Calculated properties

* amorphous InGaZnO4 (cooled at 270 K/ps), O atom (bonded to 1 In, 1 Ga and 2 Zn; 3.43 Å from the defect) at interstitial H (charge +1; as a hydroxyl; nearest metals Ga at 2.4 Å, Zn at 2.4 Å, Zn at 2.6 Å, Zn at 2.9 Å and Zn at 3.2 Å): LAK on r2SCAN geometries (remark: such values missed their lab check; a learned potential made the glass) quadrupole coupling C_Q of ¹⁷O -1.94 MHz